Calculated properties

At the r2SCAN level, ZnIn2Ga3 in Cm shows a σ$_{abs}$/V for a small spherical nanoparticle in water at λ = 400–700 nm of 4.1 μm²/μm³ and a σ$_{abs}$/V for a small spherical nanoparticle in water at λ = 700–1350 nm of 1.3 μm²/μm³.